Computed values

Formula	Space group	System	Functional	Remark	Result
Ni7Cu2	P-31m	-	DFT (PBEsol)	-	min. optical phonon freq. at Γ (imag. as negative) 122.2 cm⁻¹
BiNa2Cs	R-3m	-	r2SCAN meta-GGA	-	min. optical phonon freq. at Γ (imag. as negative) 30.89 cm⁻¹
ZnAg2Ti4Mg	R-3m	-	PET-OMat-S (machine-learned potential)	-	min. optical phonon freq. at Γ (imag. as negative) 63.45 cm⁻¹
Al2PAs	P-3m1	-	PET-OMat-S (machine-learned potential)	-	min. optical phonon freq. at Γ (imag. as negative) 32.61 cm⁻¹
AlMn5	Cmmm	-	PET-OMat-S (machine-learned potential)	-	min. optical phonon freq. at Γ (imag. as negative) 170.3 cm⁻¹
Ca3Ga	P4/mmm	-	DFT-LDA	-	min. optical phonon freq. at Γ (imag. as negative) 87.65 cm⁻¹
KH2PO3S	Cm	-	DFT (PBEsol)	-	min. optical phonon freq. at Γ (imag. as negative) 82.94 cm⁻¹; ε_∞ (isotropic average) 2.797; directionally averaged long-wavelength refractive index 1.672
FeYb2H6	Fm-3m	-	DFT (PBEsol)	-	min. optical phonon freq. at Γ (imag. as negative) 107.8 cm⁻¹; ε_∞ (isotropic average) 5.088; onset of the high-absorption region (α ≥ 10/μm) 3.515 eV; R(589 nm) 18.86 %; refractive index n (λ = 589 nm) 2.523; extinction coefficient at 589 nm 0.165
NiZr2HfSi4	Pm	-	MACE-MPA-0 (machine-learned potential)	-	min. optical phonon freq. at Γ (imag. as negative) 90.24 cm⁻¹
ScAu2LaO4	C2/m	-	SevenNet-l3i5 (machine-learned potential)	-	min. optical phonon freq. at Γ (imag. as negative) 61.00 cm⁻¹
Sc4InAl2N7	R-3m	-	SevenNet-0+D3(BJ) (machine-learned potential)	-	min. optical phonon freq. at Γ (imag. as negative) 79.08 cm⁻¹
Au3Ga	Immm	-	MACE-MPA-0 (machine-learned potential)	doubtful: it relaxed to a cell whose proportions differ from the given one's by over 8%	min. optical phonon freq. at Γ (imag. as negative) 40.35 cm⁻¹
C12H14MnN4O14	P-1	at 1.5 GPa	rVV10	doubtful	min. optical phonon freq. at Γ (imag. as negative) 69.21 cm⁻¹
C6H2B2F2Se4	P-1	-	rVV10	-	min. optical phonon freq. at Γ (imag. as negative) 34.64 cm⁻¹
Cd2PbSeTe2	I4/mmm	-	DFT (PBEsol)	-	min. optical phonon freq. at Γ (imag. as negative) 28.92 cm⁻¹
Ti5Co4W	P4/mmm	-	SevenNet-0 (machine-learned potential)	-	min. optical phonon freq. at Γ (imag. as negative) 41.84 cm⁻¹